Calculated properties

| Compound | System | Theory | Remark | Al 2p3/2 BE (vs. E_F, one-point calibration to experiment) [eV] |
|---|---|---|---|---|
| pristine Mo(110) | Al atom (bonded to 3 H and N, and to 3 Mo of the surface) of intact adsorbed AlH3(NMe3), adsorbate coverage of 0.89 per nm² | RPBE ΔSCF on r2SCAN+rVV10 geometries | its lab check passed, but had no case like this; its calibration, in a metal, may not carry over; at best metastable, as a reacted form is lower | 73.25 |